Computed values

Zn-doped monoclinic Hf<sub>0.5</sub>Zr<sub>0.5</sub>O<sub>2</sub> (P21/c) with Zn on 3.12% of cation sites and charge-compensating vacancies on 1.56% of O sites, polar-phase (111) in-plane lattice, ε<sub>∥</sub> = -2%, this phase in its lowest-energy epitaxial orientation, single quasirandom Zr<sub>16</sub>Hf<sub>15</sub>ZnO<sub>63</sub> supercell / r2SCAN (remark: not checked against measurements; the monoclinic phase is strongly distorted) / ⟨ε^S⟩, static relative permittivity: 22.0 / out-of-plane static dielectric constant at constant strain, long axis about 55° and twofold axis about 55° off the film normal, the normal lying in its acute angle: 20.7 / average ion-clamped dielectric constant ε<sub>∞</sub>: 4.67 / minimum principal static dielectric constant (clamped, constant strain): 16.2 / middle principal static relative permittivity at fixed strain: 21.4 / ε<sub>max</sub>^S (static, largest principal value): 28.3